Computed values

Formula & Space group & Functional & Average Bader volume of U [Å³] & Average Bader volume of Ir [Å³] & Average Bader volume of Sb [Å³] \\
\hline
uranium iridium antimonide (U$_3$Ir$_3$Sb$_4$) & I$\bar{4}$3d & r²SCAN & 20.8 & 22.7 & 24.1 \\